Calculations on the (110) surface of Mg2VN3 in C2/c (ending in Mg over N and Mg) with r²SCAN yield a direction-averaged surface stress (tensile positive) of -1.5 N/m.
Calculations on the (010) surface of Rb4P2S6·6H2O in P21/c (ending in 2 H (out of SH2) over O (out of RbO), Rb (out of RbO), S (out of SH2), Rb, H, HO, S, O, S, H, H, 2 P, H, H, S, O, S, HO, H, Rb, SH2, RbO, RbO, SH2 and Rb) with r²SCAN yield a direction-averaged surface stress (tensile positive) of 0.1 N/m.
With r²SCAN, we obtain for the (001) CaAl$_{4}$ surface in I4/mmm, No. 139 (terminated by half a plane of Ca over Al) a direction-averaged surface stress (tensile positive) of 3.1 N/m.
Calculations on the (0001) LiYCu$_{2}$P$_{2}$ surface in P$\bar{3}$m1, No. 164 (terminated by half a plane of Li over Cu) with r²SCAN yield a direction-averaged surface stress (tensile positive) of 0.6 N/m.
Calculations on the (201) Mg$_{8}$Ir$_{2}$Au surface in C2/m, No. 12 (terminated by Mg over Mg and Mg) with r²SCAN yield a direction-averaged surface stress (tensile positive) of 1.3 N/m.
With r²SCAN, we obtain for the (111) surface of LiSCN in Pnma (ending in half a plane of N over C) a direction-averaged surface stress (tensile positive) of 0.1 N/m.
With r²SCAN, we obtain for the (01$\bar{1}$2) In$_{2}$Ti$_{5}$N$_{3}$ surface in R$\bar{3}$m, No. 166 (terminated by In over Ti, Ti, N and TiN) a direction-averaged surface stress (tensile positive) of 2.5 N/m.
Calculations on the (210) nickel antimony sulfide surface in P2$_{1}$3, No. 198 (terminated by 2 Sb over Ni) with r²SCAN yield a direction-averaged surface stress (tensile positive) of 0.7 N/m.
Calculations on the (10$\bar{1}$1) rhombohedral nickel subsulfide surface (terminated by NiS over Ni) with r²SCAN yield a direction-averaged surface stress (tensile positive) of 1.1 N/m.
With r²SCAN+rVV10, we obtain for the (011) KSb$_{2}$Se$_{4}$ surface in P$\bar{1}$, No. 2 (terminated by Se over Se and K) a direction-averaged surface stress (tensile positive) of -0.1 N/m.
Calculations on the (001) surface of Sr2Cu3O4Br2 in I4/mmm (ending in half a plane of Br over Sr) with r²SCAN yield a direction-averaged surface stress (tensile positive) of 0.4 N/m.
Calculations on the (103) surface of SmMnSi in P4/nmm (ending in Si over Sm, Mn and Si) with r²SCAN yield a direction-averaged surface stress (tensile positive) of 1.1 N/m.
Calculations on the (001) Ca$_{2}$Ni$_{3}$ surface in Cmce, No. 64 (terminated by half a plane of Ni over Ca) with r²SCAN yield a direction-averaged surface stress (tensile positive) of 1.8 N/m.
With r²SCAN+rVV10, we obtain for the C16H15CdClN2O2S(0 1 0) surface in P-1, triclinic (outermost layer H, subsurface H (out of CH), C (out of CH), H, 3 H, H and 3 C) a direction-averaged surface stress (tensile positive) of 0.0 N/m.
Calculations on the (001) Rb$_{2}$Zn$_{3}$S$_{4}$ surface in Ibam, No. 72 (terminated by half a plane of Rb over 2 S) with r²SCAN yield a direction-averaged surface stress (tensile positive) of -0.3 N/m.
With r²SCAN, we obtain for the (001) surface of UAsP in P4/nmm (ending in half a plane of As over U) a direction-averaged surface stress (tensile positive) of 0.9 N/m.
Calculations on the (101) Cs$_{2}$CuF$_{6}$ surface in I4/mmm, No. 139 (terminated by Cs over 3 F) with r²SCAN yield a direction-averaged surface stress (tensile positive) of 0.3 N/m.
With r²SCAN+rVV10, we obtain for the (210) alpha-polonium surface (terminated by half a plane of Po over Po) a direction-averaged surface stress (tensile positive) of 0.6 N/m.
With r²SCAN, we obtain for the (10$\bar{1}$0) Ti$_{2}$ZnN MAX phase surface (terminated by half a plane of N over Ti$_{2}$Zn) a direction-averaged surface stress (tensile positive) of -0.8 N/m.
With r²SCAN, we obtain for the (001) ZrVAl surface in Imma, No. 74 (terminated by half a plane of V over Zr) a direction-averaged surface stress (tensile positive) of 1.0 N/m.
Calculations on the (111) Mn$_{2}$Fe$_{21}$B$_{6}$ surface in Fm$\bar{3}$m, No. 225 (terminated by 3 Fe over 3 Fe and 3 B) with r²SCAN yield a direction-averaged surface stress (tensile positive) of 1.5 N/m.
With r²SCAN+rVV10, we obtain for the (110) Ga$_{2}$TeS$_{2}$ surface in I4$_{1}$md, No. 109 (terminated by Ga over half a plane of S and Te) a direction-averaged surface stress (tensile positive) of -0.2 N/m.
Calculations on the (101) surface of Pd8In2Se in P4/mmm (ending in half a plane of Pd over Pd and Pd) with r²SCAN yield a direction-averaged surface stress (tensile positive) of 1.0 N/m.
With r²SCAN, we obtain for the (100) LaGaOSe$_{2}$ surface in Pca2$_{1}$, No. 29 (terminated by half a plane of O over Ga) a direction-averaged surface stress (tensile positive) of 0.5 N/m.